Calculations on CdHg2Zn2S5 [C2221, #20] (on the lattice of MgHg2Zn2S5) with PBEsol yield a conduction-band effective mass of 0.08 mₑ.
Calculations on beta-SnS [Cmcm] (+1% biaxial strain in the (010) plane) with HSE06 yield a conduction-band effective mass of 0.23 mₑ. Experimentally, unstrained SnS (Pnma) has an electron mass of 0.45 m_e (density-of-states, approximate).
With HSE06, we obtain for Rb2LiAsF6 [Fm-3m, #225] (-3.6% uniaxial strain along [001]) (remark: doubtful) a conduction-band effective mass of 1.38 mₑ.
With r2SCAN, we obtain for BaSiN2O8 [C2/m, #12] a conduction-band effective mass of 0.73 mₑ.
Calculations on Na2BaSrB2O6 [Cm, #8] (-1% biaxial strain in the (100) plane) with PBEsol yield a conduction-band effective mass of 0.52 mₑ.
Calculations on C14H12Cl6Si2 [P-1] (at 0.5 GPa) with rVV10 yield a conduction-band effective mass of 2.15 mₑ.
With mBJ, we obtain for Li2Ba2AsBi [P-6m2, #187] (on the lattice of Li2Ba2SbBi) a conduction-band effective mass of 0.44 mₑ.
Calculations on a sheet of Ge2Bi2Se5 (+0.5% biaxial strain in its plane) with TPSS yield a conduction-band effective mass of 0.12 mₑ.
With LDA (VWN), we obtain for Zn3Ga2Se6 [R3, #146] a conduction-band effective mass of 0.12 mₑ.
With mBEEF, we obtain for C6H28N6S6Si2 [P-1, #2] a conduction-band effective mass of 2.00 mₑ.
With r2SCAN, we obtain for Sc2AlBN4 [Pm, #6] (on the lattice of Ga2AlBN4) a conduction-band effective mass of 0.57 mₑ.
Calculations on ZnGa2S4 [P-3m1, #164] with rev-vdW-DF2 yield a conduction-band effective mass of 0.21 mₑ.
Calculations on 2H-MoTe2 [P63/mmc] (+1.5% biaxial strain in the (11-20) plane) with HISS (remark: doubtful) yield a conduction-band effective mass of 0.50 mₑ.
With HSEsol, we obtain for BaAl2Hf2O8 [P-3, #147] a conduction-band effective mass of 0.50 mₑ.
Calculations on fergusonite LuNbO4 [C2/c] with HSE06 (remark: doubtful) yield a conduction-band effective mass of 1.40 mₑ.
With r2SCAN, we obtain for Na2PtS2 [Immm, #71] (remark: doubtful) a conduction-band effective mass of 0.42 mₑ.
With r2SCAN, we obtain for Ca2ScTaO6 [Fm-3m] a conduction-band effective mass of 0.56 mₑ.
Calculations on Ti2SnPtS8 [P3m1, #156] with r²SCAN+rVV10 yield a conduction-band effective mass of 0.92 mₑ.
With PBEsol, we obtain for Cu4Al2InBS8 [C2, #5] (+1% biaxial strain in the (001) plane) a conduction-band effective mass of 0.20 mₑ.
Calculations on CaAl2Te4 [I422, #97] (+2% biaxial strain in the (110) plane) with HSE06 yield a conduction-band effective mass of 0.29 mₑ.
With rVV10, we obtain for C9H7N5 [P-1, #2] (at 1.5 GPa) a conduction-band effective mass of 2.63 mₑ.
Calculations on SrLuF5 [Immm] (on the lattice of SrScF5) with PBEsol yield a conduction-band effective mass of 0.60 mₑ.
Calculations on SrLiSeF [P4/nmm, #129] with HSE06 yield a conduction-band effective mass of 0.46 mₑ.
With TASK, we obtain for GeFBr [P21/m] (on the lattice of SnFBr) a conduction-band effective mass of 0.78 mₑ.